Simulation summary

We ran PBEsol on TaNb₂VO₁₀ (Pm) (+2% uniaxial strain parallel to [010]) and found that its harmonic average of the effective mass of holes over crystal directions is 2.323 m0, its strain energy per atom is 3.430 meV per atom and its uniaxial tensile stress (negative in compression) is 4.343 GPa. We ran LDA on Cs₂NaAlF₆ (Fm3̄m) (in the unit cell of Cs₂NaFeF₆) (remark: doubtful) and found that its harmonic average of the effective mass of holes over crystal directions is 3.476 m0.